Crystal & Space group & System & Functional & Remark & Minimum fluorine–carbon separation r_min [Å] & k_stretch(F–C) for the nearest C [eV/Å²] & Distance from F to each of its 2nd to 4th closest C neighbours [Å] & Radial force constant kr between F and each of the 2nd to 4th closest neighbouring C atoms [eV/Å²] \\
\hline
C & Fd-3m & F on C's site, charge -1, 2 unpaired electrons & DFT (PBEsol) & from a small supercell, whose images affect the defect strongly & 1.35 & 24.1 & 2.00 & 8.1 \\